Simulation summary

1. TiHfSi<sub>2</sub> in Pmc2<sub>1</sub>, no. 26, (001)-plane biaxial strain: +1.5%: r2SCAN density of states within about 0.2 eV of the Fermi level 0.254 states/eV per atom
2. Sn<sub>3</sub>Na in Pm-3m, no. 221, [001] axis strained uniaxially by +1.2%: r2SCAN density of states within about 0.2 eV of the Fermi level 0.429 states/eV per atom, energy relative to the unstrained cell 0.618 meV/atom, uniaxial stress, positive in tension 0.475 GPa
3. Mo<sub>3</sub>W in P2/m, no. 10, ε<sub>biax</sub> = +3% in the (001) plane, all other strains zero: BLYP density of states within about 0.2 eV of the Fermi level 0.635 states/eV per atom
4. Al<sub>6</sub>NbTa<sub>2</sub> in C222, no. 21: rSCAN density of states within about 0.2 eV of the Fermi level 0.626 states/eV per atom
5. B2 CoAl in Pm-3m: PBEsol density of states within about 0.2 eV of the Fermi level 0.420 states/eV per atom, mean Fermi velocity 3.211 10⁵ m/s
6. hcp Y in P6<sub>3</sub>/mmc, no. 194: BLYP density of states within about 0.2 eV of the Fermi level 2.058 states/eV per atom, mean Fermi velocity 2.469 10⁵ m/s
7. WTiCN in R3m, no. 160, at 6 gigapascals: MS2 density of states within about 0.2 eV of the Fermi level 0.315 states/eV per atom, mean Fermi velocity 6.666 10⁵ m/s
8. Ni<sub>3</sub>GeO<sub>4</sub> in Cm, no. 8, uniaxial strain ∥ [001]: +2%, transverse dimensions constant: rev-vdW-DF2 density of states within about 0.2 eV of the Fermi level 0.494 states/eV per atom, spin polarisation near the Fermi level -13.67 %, largest spin moment on one atom 1.425 μB, energy relative to the unstrained cell 2.296 meV/atom, uniaxial stress, positive in tension 2.555 GPa